Calculations on a neutral zinc vacancy defect in BaCaZnTe<sub>3</sub> (space group Cmcm) (36 atoms per supercell, pure elements as reference) with r²SCAN yield a formation energy E<sub>f</sub> of 2.55 eV.

Calculations on aluminum-site silicon in Ga<sub>2</sub>AlPAs<sub>2</sub> (space group C2) (site fraction 1/6) with HSE (remark: doubtful: it includes the strain energy of another functional's geometry) yield an energy of substitution of 2.29 eV.

With GGA-PBEsol, we obtain for Be<sub>3</sub>HgTe<sub>3</sub>S (space group R3m) a cell volume per atom of 22.7 Å^3/atom.

With vdW-DF-cx, we obtain for Cu substituting for Nb in NbS (space group P3m1) (1 in 18) (remark: doubtful: it includes the strain energy of another functional's geometry) an energy of substitution of 1.60 eV.

Calculations on carbon-site oxygen (site 3 of 3) in Ti<sub>3</sub>V<sub>3</sub>C<sub>5</sub>N (space group P4/mmm) (site fraction 1/20) with GGA-PBEsol yield an energy of substitution of -3.77 eV.

Calculations on HfZrTi2As2 (space group Cmcm) with r²SCAN yield a heat of formation of -1.06 eV/atom.

Calculations on CaCuBi (space group P4/nmm) with GGA-PBEsol (remark: without LO-TO splitting) yield a highest-frequency Γ mode without LO–TO splitting of 179 cm^-1.

With DFT-LDA, we obtain for WMo2Cr (space group P4/mmm) (remark: doubtful) a density of states within about 0.2 eV of the Fermi energy of 0.651 states/eV per atom and a mean Fermi speed of 4.023 10⁵ m/s.

Calculations on hafnium-site cadmium in monoclinic hafnium dioxide (Cd doping level: 25%) with r2SCAN0 yield a calculated maximum gap around the Fermi energy of 3.287 eV, a net spin magnetic moment per cell of 2 μ_B and a maximum site-projected spin moment of 0.588 μ_B. In experiments on undoped HfO2 (monoclinic, P21/c), the band gap is 5.7 eV.

Calculations on a neutral lanthanum-on-zinc antisite defect in LaNi<sub>4</sub>Zn<sub>2</sub> (space group I4/mmm) (calculated in a cell of 28 atoms) with HSE yield a density of states within about 0.4 eV of the Fermi energy of 0.403 states/eV per atom.

With DFT-LDA, we obtain for a (010)-oriented surface of MnSbSe<sub>2</sub>Br (space group Pnma) (thickness t = 7.9 Å) (remark: not the ground state) a calculated electronic band gap of 0.77 eV.

With PET-OMat-S (machine-learned potential), we obtain for Y<sub>2</sub>CoAl (space group P4/mmm) a softest optical mode frequency at q = 0 (negative if unstable) of 102.5 cm^-1.

Calculations on a neutral O interstitial in RaHfS3 (space group Amm2) (30-atom cell) with AM05 yield a calculated maximum gap around the Fermi energy of 0.767 eV and a calculated energy of the lowest unoccupied state relative to the highest occupied state of 0.767 eV.

Calculations on a neutral tellurium vacancy defect (site 2 of 2) in Sc<sub>8</sub>Ge<sub>3</sub>BiTe<sub>4</sub> (space group R-3m) (32 atoms per supercell, pure elements as reference) with HSE (remark: doubtful: it includes the strain energy of another functional's geometry) yield a formation energy E<sub>f</sub> of 4.05 eV.

Calculations on BaPd2GeAs (space group I4/mmm) with r2SCAN+rVV10 (remark: doubtful) yield a density of states within about 0.2 eV of the Fermi energy of 0.350 states/eV per atom.

Calculations on Na<sub>2</sub>PtS<sub>2</sub> (space group Immm) with r2SCAN+D3(BJ)-ATM yield a m<sub>h</sub>* (harmonic average over directions) of 1.112 m_0.

Calculations on a (010)-oriented surface of LaRuSi<sub>2</sub> (space group P2<sub>1</sub>/m) (thickness t = 10.2 Å) with GGA-PBEsol yield a workfunction of 3.74 eV.

With GGA-PBEsol, we obtain for aluminum-site germanium (5-fold site) in BaZnAl<sub>3</sub> (space group I4mm) (site fraction 1/15) a density of states within about 0.4 eV of the Fermi energy of 0.338 states/eV per atom.

With HSE, we obtain for Au<sub>2</sub>Ni<sub>3</sub>Sn<sub>2</sub> (space group R-3m) (remark: doubtful: it includes the strain energy of another functional's geometry) a heat of formation of -0.13 eV/atom.

Calculations on a neutral selenium-on-tungsten antisite defect (site 2 of 2) in W<sub>2</sub>CrS<sub>4</sub>Se<sub>2</sub> (space group P3m1) (36 atoms per supercell, pure elements as reference) with r2SCAN+rVV10 (remark: doubtful: the cells may be in different spin or electronic states, so their differences needn't come from the stated change) yield a formation energy E<sub>f</sub> of 6.83 eV.

Calculations on a neutral yttrium vacancy defect (14-fold site) in Y<sub>6</sub>NiIn<sub>2</sub> (space group P-62m) (27 atoms per supercell, pure elements as reference) with MACE-MPA-0 (machine-learned potential) yield a formation energy E<sub>f</sub> of 1.85 eV.

Calculations on Mg<sub>3</sub>Nb<sub>6</sub>O<sub>11</sub> (space group P-3m1) with BLYP yield a calculated energy of the lowest unoccupied state relative to the highest occupied state of 0.167 eV.

Calculations on ordered ZnS<sub>0.4</sub>Se<sub>0.2</sub>Te<sub>0.4</sub> (space group Cm) with r2SCAN+D4+SOC yield a calculated maximum gap around the Fermi energy of 1.451 eV and a calculated energy of the lowest unoccupied state relative to the highest occupied state of 1.451 eV.

Calculations on a (010)-oriented surface of Hf<sub>2</sub>Co<sub>4</sub>Ga<sub>3</sub> (space group C2/m) (thickness t = 8.6 Å) with r²SCAN (remark: doubtful) yield a workfunction of 4.27 eV.